DFT results

compound; space group; case; method; result; expt.
orthorhombic Mg2Cd3Se2Te3; Imm2, no. 44; pressurized to 2 GPa; r2SCAN; "cell parameter a 4.437 angstrom; cell parameter along the b axis 4.438 angstrom; lattice parameter c 31.02 angstrom; D_calc 5.038 g cm⁻³; mean nearest-neighbour distance 2.674 angstrom; shortest bond length from Mg to its first coordination sphere 2.571 angstrom"; -
orthorhombic K4SiGeP4; I222, no. 23; uniaxial strain ∥ [001]: +2%; r2SCAN; "cell parameter a 6.213 angstrom; cell parameter along the b axis 6.818 angstrom; lattice parameter c 13.28 angstrom; D_calc 2.250 g cm⁻³; mean nearest-neighbour distance 2.713 angstrom; shortest bond length from Ge to its first coordination sphere 2.349 angstrom"; -
tetragonal NaIn3P2Te2; P-4m2, no. 115; -2% biaxial strain parallel to (001); HSE06; "cell parameter a 4.224 angstrom; lattice parameter c 13.76 angstrom; D_calc 4.631 g cm⁻³; mean nearest-neighbour distance 2.674 angstrom; shortest bond length from Te to its first coordination sphere 2.761 angstrom; largest Te–ligand distance in the first coordination shell 3.041 angstrom"; -
orthorhombic magnesium orthogermanate; Imma, no. 74; uniaxial strain ∥ [001]: -1%; HSE06; "cell parameter a 5.832 angstrom; cell parameter along the b axis 11.79 angstrom; lattice parameter c 8.306 angstrom; D_calc 4.308 g cm⁻³; mean nearest-neighbour distance 1.859 angstrom; shortest bond length from Mg to its first coordination sphere 2.029 angstrom"; unstrained Mg2GeO4 (orthorhombic, Pnma): density 4.02 g/cm³
monoclinic ScHfZr3; Cm, no. 8; -; r2SCAN; "cell parameter a 10.12 angstrom; cell parameter along the b axis 4.508 angstrom; lattice parameter c 7.165 angstrom; D_calc 7.111 g cm⁻³; mean nearest-neighbour distance 3.181 angstrom; β (conventional cell) 134.8 deg"; -
trigonal Nb3MoAl2C2; P3m1, no. 156; -; r2SCAN; "cell parameter a 3.088 angstrom; lattice parameter c 13.77 angstrom; D_calc 6.612 g cm⁻³; mean nearest-neighbour distance 2.325 angstrom"; -
SiF4; I-43m; at 2 GPa; HSE06+D3; "cell parameter a 5.156 angstrom; D_calc 2.522 g cm⁻³; mean nearest-neighbour distance 1.562 angstrom; shortest bond length from Si to its first coordination sphere 1.562 angstrom; largest Si–ligand distance in the first coordination shell 1.562 angstrom"; "SiF4 (body-centred cubic, I-43m) at ambient pressure: a = 5.41 Å (X-ray powder diffraction); SiF4 (cubic, I-43m) at ambient pressure: density 2.12 g/cm³"
Ga5AlP4Sb2; Pmm2; -0.75% biaxial strain in the (001) plane; HSE06; "cell parameter a 3.988 angstrom; cell parameter along the b axis 11.98 angstrom; lattice parameter c 5.726 angstrom; D_calc 4.510 g cm⁻³; mean nearest-neighbour distance 2.416 angstrom; shortest bond length from Ga to its first coordination sphere 2.361 angstrom"; -